Computed values

We ran transition-state theory on rev-vdW-DF2//r2SCAN+rVV10 on the reaction C2H5O* → C2H4O + H* at a full inhibitor layer of ethanol (bound by EtOH → C2H5O* + ½ H2; 6.7 per nm²) on W(110) (clean surface) (1.48 nm² surface unit cell) (remark: r2SCAN+rVV10 missed its lab check on layers' densities and losses; the loss may only thin the layer; with estimated vibrations) and found that its lg(r_net / s⁻¹) per site, competing pathways excluded, T = 150 °C is 2.6, its lg(r_net / s⁻¹) per site, competing pathways excluded, T = 250 °C is 5.3, its lg(r_net / s⁻¹) per site, competing pathways excluded, T = 350 °C is 7.1 and its lg(r_net / s⁻¹) per site, competing pathways excluded, T = 450 °C is 8.2.
We ran transition-state theory on optB88-vdW//r2SCAN+rVV10 on the reaction CHO2* + H2 → HCOOH + H* at a full inhibitor layer of HCOOH (bound by HCOOH + OH* → CHO2* + H2O; 4.1 per nm²) on amorphous SiO₂ with 4.1 OH/nm² (1.45 nm² supercell, gas pressure 10 Pa) (remark: r2SCAN+rVV10 missed its lab check on layers' densities and losses; one patch of a glass that a learned potential made; the loss may only thin the layer; the slab has a lower form) and found that its lg(r_net / s⁻¹) per site, competing pathways excluded, T = 150 °C is -12.8, its lg(r_net / s⁻¹) per site, competing pathways excluded, T = 250 °C is -10.0, its lg(r_net / s⁻¹) per site, competing pathways excluded, T = 350 °C is -8.1 and its lg(r_net / s⁻¹) per site, competing pathways excluded, T = 450 °C is -6.8.